DFT results

According to DFT (r2SCAN), orthorhombic Sc2Cu4Be3 in Fmmm, No. 69 has a L* value of 76, an a* (CIELAB colour) of 2, a CIE b* of 4 and a C* of 5.
At the DFT (r2SCAN) level, Rb2Na3H5 in C2/m shows a valence-band separation Ev1 − Ev2 of 0.20 eV.
According to DFT (r2SCAN), orthorhombic Ca2Cu3Ga4 in Fmmm, No. 69 has a size of the Ga NMR quadrupolar coupling CQ of 24.0 MHz and a highest-frequency Ga NQR line of 12.0 MHz.
According to DFT (r2SCAN), tetragonal ZrInAl2 in P4/mmm, No. 123 has an intensity reflection coefficient at 450 nm of 52 %, an intensity reflection coefficient at 550 nm of 48 %, an intensity reflection coefficient at 633 nm of 44 % and an intensity reflection coefficient at 650 nm of 46 %.
At the DFT (r2SCAN) level, rhombohedral LaMg2Au2Sn2 in R-3m, No. 166 shows an E_form of -0.6 eV per atom.
According to DFT (r2SCAN), orthorhombic Sr3Ga2GeSi in Imm2, No. 44 has a ħω_p (intraband, unscreened) of 2.46 eV, a lowest of the three principal unscreened plasma energies of 0.99 eV, a lowest-energy plasmon of 0.72 eV, an interband absorption onset energy of 0.50 eV, a width of the transparent window on the high-energy side of the plasmon of 0.00 eV and a percentage of solar radiation absorbed by an opaque slab of 59 %.
According to DFT (r2SCAN), cubic PdV4Se8 in F-43m, No. 216 has an intraband plasma frequency of 2.12 eV, a root-mean-square Fermi velocity of 2.40 ×10⁵ m/s, a ρ0λ product of 30.5 ×10⁻¹⁶ Ω m² and a spin polarization P of the electric current of -44 %.
According to DFT (r2SCAN), tetragonal Pd12CuSn3 in P4/mmm, No. 123 has a mean net atomic charge of Pd from Bader analysis of -0.25 e, a mean net atomic charge of Cu from Bader analysis of 0.30 e and a mean net atomic charge of Sn from Bader analysis of 0.89 e.
At the DFT (r2SCAN) level, tetragonal Ba2HoCu3O6 in P4/mmm, No. 123 shows an in-plane (ab) hole effective mass of 2.1 m_e.
According to r2SCAN shifted to the HSE06 gap with spin–orbit coupling, rhombohedral CsBiS2 in R-3m, No. 166 has a long-wavelength refractive index of 2.83, an electronic dielectric constant of 8.01, a real part of the complex refractive index at 589 nm of 3.51, a long-wavelength birefringence of 0.252, a birefringence at a wavelength of 589 nm of 0.596 and an E_onset (direct absorption, α = 1/μm) of 1.94 eV.
According to DFT (r2SCAN), tetragonal Co2NiZnC in P4/mmm, No. 123 has an absorption cross section per unit volume of a small sphere in water from 400 to 700 nm of 20 μm²/μm³ and an absorption cross section per unit volume of a small sphere in water from 700 to 1350 nm of 3.7 μm²/μm³.
At the r2SCAN+U+rVV10 level, monoclinic Rb2CoI4 in P21/m, No. 11 shows an electron effective mass me* at 15° from c of 14 m_e and an electron effective mass along [010] of 48 m_e.